Computed values

At the r2SCAN+rVV10 level, the reaction Si-N + NH3 → Si-NH2 + H-N of one molecule with one Si-N bond in Si36N22C28H54 model of a-SiCN:H at 39 at% H (at one 1.77 Å bond picked for a low transition state, with the attacked Si bonded to 2 N and 2 C, and the leaving N to 1 H and 2 Si at angles of 116° and 118° to the bond, at the transition state) (remark: the glass is a bond-switching model) shows an attacked-Si Bader charge of 2.90 e, a partial charge (Bader) on the leaving N of -1.79 e, a QTAIM charge of the molecule's N atom of -1.46 e and a q_Bader(transferred H) of 0.51 e. According to r2SCAN+rVV10, the reaction Si-O + HF → Si-F + H-O of one molecule with one Si-O bond in bond-switching model of amorphous SiO2 at normal density (reactant geometry with the molecule by one typical bond, r(Si–O) = 1.63 Å, θ(Si–O–Si) = 130°, CN(attacked Si) = 4 O, CN(leaving O) = 2 Si) (remark: the glass is a bond-switching model) has an attacked-Si Bader charge of 3.27 e, a partial charge (Bader) on the leaving O of -1.63 e, a QTAIM charge of the molecule's F atom of -0.80 e and a q_Bader(transferred H) of 0.76 e. According to r2SCAN+rVV10, the reaction Si-H + HF → Si-F + H2 of one molecule with one Si-H bond in amorphous hydrogenated silicon carbide (a-SiC:H) containing 42 at.% hydrogen (Si40C44H60 model) (at one 1.49 Å bond picked for a low transition state, with the attacked Si bonded to H at 1.49, C at 1.85, C at 1.93 and C at 1.97 Å, and the leaving H to 1 Si, at the transition state) (remark: the glass is a bond-switching model) has an attacked-Si Bader charge of 2.71 e, a partial charge (Bader) on the leaving H of -0.47 e, a QTAIM charge of the molecule's F atom of -0.77 e and a q_Bader(transferred H) of 0.42 e. According to r2SCAN+rVV10, the reaction Si-CH3 + HBr → Si-Br + CH4 of one molecule with one Si-CH3 bond in organosilicate glass (SiCOH) with two methyl groups to three Si (modelled as Si27C18O45H54) (at one 1.85 Å bond picked as typical, with the attacked Si bonded to 3 O and 1 C, and the leaving C to 3 H and 1 Si at angles of 108°, 112° and 113° to the bond, in the product) (remark: the glass is a bond-switching model) has an attacked-Si Bader charge of 3.16 e and a QTAIM charge of the molecule's Br atom of -0.70 e.